Simulation summary

Crystal	Space group	System	Functional	Remark	Result
the aqueous reaction HF + GeCl2(OH)(OGeH3) → GeH3(OH) + GeFCl2(OH)	-	undissociated molecules at 1 mol/L in pure water, no explicit solvent	PBE0-D3(BJ)/SMD//B3LYP-D4	checked against only a few measurements; the continuum hydrates HF too weakly	reaction free energy at 25 °C -8.7 kJ/mol
Si<sub>2</sub>N<sub>2</sub>O	Cmc2<sub>1</sub>	zinc atom occupying a silicon lattice site (Zn<sub>Si</sub>), charge +1, spin 3/2, about C1 symmetry, nucleus: O with 2 Si at 1.61 to 1.64 Å, 2.64 Å from the atom with the most spin	hybrid DFT (HSE06)	not fully relaxed	¹⁷O principal hyperfine coupling constant (smallest in magnitude) -2.70 MHz; ¹⁷O HFC principal value A<sub>ii</sub> (second largest in magnitude) -2.79 MHz; largest-magnitude principal value of the ¹⁷O hyperfine tensor -7.52 MHz; core correction A<sub>1c</sub> to the ¹⁷O Fermi-contact hyperfine coupling 1.16 MHz